Computed values

Formula, Space group, Case, Functional, Result
(11-20) ordered Ta0.5Nb0.5P surface, P-6m2, film thickness 10.0 Å, MACE-MPA-0 (machine-learned potential), surface energy 2.0 J/m2
NiPdSi4, R-3m, -, PBEsol, density of states within about 0.2 eV of the Fermi level 0.339 states/eV per atom